DFT results

At the PBEsol level, copper-site cadmium (Cd(Cu)) in CuHfInSe4 [Imma] (1 of 4 replaced) shows a substitution energy of -0.31 eV.

At the r2SCAN level, a (11-20)-oriented surface of AuBa2N [R3m] (4.0 Å slab) shows an ionization energy of 2.75 eV.

At the LDA level, CuGa4 [P3121] (remark: doubtful: it includes the strain energy of another functional's geometry) shows a formation energy of -0.02 eV/atom.

At the PET-MAD-S 1.6 (machine-learned potential) level, a neutral La-on-Ag antisite in La2RhAgBi4 [P-4m2] (32-atom cell, from the pure elements) (remark: doubtful: the cell's symmetry or starting geometry may have kept it from a lower structure) shows a formation energy of -0.64 eV.

According to BEEF-vdW, Au substituting for Cu in Bi2CuO4 [I4/mmm] (1 in 5) has a density of states within about 0.4 eV of the Fermi level of 0.212 states/eV per atom.

At the PET-MAD-S 1.6 (machine-learned potential) level, a (110)-oriented surface of Sc4Zr5 [I4/mmm] (13.5 Å slab) shows a surface energy of 1.13 J/m2.

According to MS-B86bl, perovskite FeO3Y (remark: doubtful: it includes the strain energy of another functional's geometry) has a formation energy of -2.33 eV/atom.

At the r²SCAN+D4 level, zinc-site gallium (Ga(Zn)) in Cd2Mg3S6Zn [P3m1] (1 of 4 replaced) shows a substitution energy of 1.45 eV.

At the HSE06 level, tin-site bismuth (Bi(Sn)) in Ca2O4Sn [Imma] (1 of 4 replaced) (remark: doubtful: it includes the strain energy of another functional's geometry) shows a substitution energy of 2.95 eV.

According to PET-MAD-S 1.6 (machine-learned potential), MgRh4Se8 [F-43m] (remark: without LO-TO splitting) has a highest zone-center phonon frequency of 298 cm-1.

At the vdW-DF-C09 level, CoPdNi2 [P-6m2] (remark: doubtful: it includes the strain energy of another functional's geometry) shows a formation energy of 0.07 eV/atom.

At the PET-OMat-S (machine-learned potential) level, AuMnO3 [P21/m] (remark: not the ground state) shows a bulk modulus of 71 GPa.

According to MACE-MPA-0 (machine-learned potential), cobalt-site iridium (Ir(Co)) in CoGa2Mn [P4/mmm] (1 of 8 replaced) has a substitution energy of -0.13 eV.

At the r²SCAN+D3(BJ)-ATM level, S substituting for As in CsAsH [C2/m] (1 in 12) shows a calculated widest gap near the Fermi level of 1.049 eV and a calculated gap between filled and empty levels of 0.000 eV.

At the MACE-MPA-0 (machine-learned potential) level, Cs2K2O4Os [C2/m] shows a volume of 23.2 Å³/atom.

At the LDA level, the (110) surface of Ni5As [C2/m] (12.2 Å film) (remark: doubtful: it includes the strain energy of another functional's geometry) shows a surface energy of 2.02 J/m2.

According to TM, SrPtAs [I41md] has a density of states within about 0.2 eV of the Fermi level of 0.389 states/eV per atom.

According to PBEsol, a neutral zirconium antisite on the scandium site (Zr(Sc)) (6-fold site) in Sc2Zn2Zr3 [R3m] (supercell size: 28 atoms, reference: pure elements) has a formation energy of 0.40 eV.

At the PBEsol level, Co2AgCu [I4/mmm] shows a net magnetic moment of 0.86 μB/atom.

According to PET-OMAD-S (machine-learned potential), a neutral Ge vacancy (site 2 of 7) in Ge7SiC4 [P3m1] (36-atom cell, from the pure elements) has a formation energy of -1.30 eV.

At the SevenNet-l3i5 (machine-learned potential) level, selenium-site arsenic (As(Se)) in CsGaSe2 [C2/c] (1 of 16 replaced) shows a substitution energy of 1.59 eV.

At the HSE06 level, AuBa2Ca [R3m] (remark: doubtful: it includes the strain energy of another functional's geometry) shows a formation energy of -0.32 eV/atom.

At the r²SCAN+rVV10 level, Cu2MoO5 [C2/m] shows a largest spin moment on one atom of 0.682 μB.

According to HSE06, a neutral zirconium monovacancy (V(Zr)) in CuRh2Zr [Fm-3m] (simulation box of 32 atoms) has a density of states within about 0.4 eV of the Fermi level of 0.488 states/eV per atom.